Compound; Symmetry; System; Functional; Remark; Result
ordered GeSe₀.₂₅S₀.₇₅; P1̄, triclinic; As_{Ge}, at the 2i position of the ordered alloy, a site surrounded by 2 S and 1 Se atoms at 2.47 Å on average; DD-RSH-CAM; this method missed its lab check; "trap level Et − Ev (+/-) 1.04 eV; trap depth Ec − Et (+/-) 0.53 eV"
zinc-blende Si₀.₅Ge₀.₅; -; Au_{Si}, ordered compound, not a random alloy, M_tot(q = -1) = 0 μB, M_tot(q = -2) = 1 μB; HSE06; "the spin is unsure; the same atoms are lower as another defect"; "trap level Et − Ev (-/2-) 0.97 eV; trap depth Ec − Et (-/2-) 0.12 eV"
monoclinic hafnia; -; nearest-neighbor Si_{Hf}–Si_{Hf} pair, global-minimum configuration found for each charge state; DD-r2SCAN; not checked against measurements; "trap level Et − Ev (+/0) 1.32 eV; d(ET − EV)/dp, +1/0 level 4 meV/GPa; pressure coefficient of the (+1/0) transition level relative to the conduction band, as depth below the CBM 4 meV/GPa"
monoclinic zirconium dioxide; P2₁/c, monoclinic; Ga_{Zr}, overall spin moment 2 μB when the defect charge is +1, 1 μB when it is 0, metastable arrangement when it is 0; HISS; "the same atoms are lower as another defect; the host itself traps this carrier about as well; this method missed its lab check"; "trap level Et − Ev (+/0) 1.17 eV; trap depth Ec − Et (+/0) 4.96 eV"
ordered AlSb₀.₇₅As₀.₂₅; P4̄3m, cubic; Mg_{Al}, ordered alloy; DD-RSH-CAM; "spin-orbit coupling matters here, and is left out; may be too deep; this method missed its lab check"; "trap level Et − Ev (0/-) 0.30 eV; trap depth Ec − Et (0/-) 1.17 eV"
rutile TiO2; P42/mnm; Ru on Ti's site, net spin 2 μB at charge +2 and 3 μB at charge +1; DD-r2SCAN; "depends on the cell's size; the host itself traps this carrier about as well"; "trap level Et − Ev (2+/+) 0.49 eV; trap depth Ec − Et (2+/+) 2.99 eV"
nearest-neighbor C_Se–C_Se pair on opposite sides of a free-standing 2H-WSe₂ monolayer; -; -; rev-vdW-DF2; such values missed their lab check; "trap level Et − Ev (0/-) 0.69 eV; trap depth Ec − Et (0/-) 0.91 eV; (0/-1) charge transition level relative to the vacuum level -4.62 eV; trap level Et − Ev (-/2-) 1.64 eV; trap depth Ec − Et (-/2-) -0.04 eV; (-1/-2) charge transition level relative to the vacuum level -3.67 eV"
4H-silicon carbide; P6₃mc, hexagonal; nearest-neighbor Ti_{Si}–Oᵢ pair, global-minimum configuration found for each charge state; DD-r2SCAN; not checked against measurements; "trap level Et − Ev (0/2-) 2.66 eV; d(ET − EV)/dp, 0/-2 level 0 meV/GPa; pressure coefficient of the (0/-2) transition level relative to the conduction band, as depth below the CBM 3 meV/GPa"
α-quartz silica; -; nearest-neighbor S_{O}–Hᵢ pair, overall spin moment 1 μB when the defect charge is 0, 0 μB when it is -1, metastable arrangement when it is -1; r2SCAN; "one charge is never the lowest (negative U); this method missed its lab check"; "trap level Et − Ev (0/-) 3.96 eV; trap depth Ec − Et (0/-) 2.65 eV"
ordered Hf₀.₅Zr₀.₅O₂; P1̄, triclinic; Pt_{Hf}, ordered alloy; HSE06; "spin-orbit coupling matters here, and is left out; less sure for a partly filled d or f shell; the host's gap may be too narrow"; "trap level Et − Ev (+/0) 0.83 eV; trap depth Ec − Et (+/0) 4.61 eV; trap level Et − Ev (0/2-) 2.95 eV; trap depth Ec − Et (0/2-) 2.50 eV; trap level Et − Ev (2-/4-) 4.69 eV; trap depth Ec − Et (2-/4-) 0.76 eV"
ordered ZnSe₀.₂₅S₀.₇₅; P4̄3m, cubic; Bi_{Se}, ordered alloy; HSE06; "spin-orbit coupling matters here, and is left out; the host's gap may be too narrow; not checked against measurements"; "trap level Et − Ev (2+/+) 0.35 eV; trap depth Ec − Et (2+/+) 2.69 eV; trap level Et − Ev (+/0) 1.00 eV; trap depth Ec − Et (+/0) 2.03 eV; trap level Et − Ev (0/-) 1.53 eV; trap depth Ec − Et (0/-) 1.51 eV"
wurtzite aluminum nitride; -; Sb_{N}, spin state with total moment 0 μB for defect charge 0 and 1 μB for defect charge -1; r2SCAN; "one charge would lose its carrier to a band; this method missed its lab check"; "trap level Et − Ev (0/-) 4.91 eV; trap depth Ec − Et (0/-) -0.01 eV"